First-principles data

crystal  space group  observed  functional  formation enthalpy [eV per atom]
K2LuHfO3N  Pnma  -  r2SCAN+rVV10  -2.64
VO (vanadium(II) oxide)  Pmmn  VO (Fm-3m): formation enthalpy = -100 kcal/mol, or -2.17 eV/atom (298 K)  r²SCAN  -2.23
MgAl2GeO6  R3  -  r²SCAN  -2.80
Sc2HfSiO4(AsO4)2  Imma  -  r²SCAN  -2.77
Ti2Pd10AgAu5In2  C2/m  -  r²SCAN  -0.44
BaCHF2  P-1  -  r2SCAN+rVV10  -2.56
LiAg2CeF6  Fm-3m  -  r2SCAN+U  -2.67
Sr2Eu2Te3  R-3m  -  r2SCAN+rVV10  -1.65
Na4Al3HSi3O12  P-43n  -  r²SCAN  -2.75
CaPdAlSi2  I-4m2  -  r²SCAN  -0.66
FeSe (iron monoselenide)  I-4m2  FeSe (P4/nmm): formation enthalpy = -69 kJ/mol (298 K)  r2SCAN+rVV10  -0.26
LiSbS2  R-3  -  HSE  -0.72